Simulation summary

With r2SCAN meta-GGA, we obtain for a Ga atom (bonded to 4 O; 2.92 Å from the defect) at interstitial H (charge +1; as a hydroxyl; nearest metals In at 2.8 Å, In at 2.8 Å, Ga at 2.8 Å, In at 2.9 Å and Ga at 2.9 Å) in InGaZnO4 (amorphous, low density, 4.75 g/cm³) (remark: such values missed their lab check; a learned potential made the glass) a C_Q (e²qQ/h) of ⁷¹Ga of 14.2 MHz and a quadrupole asymmetry parameter η of 0.59.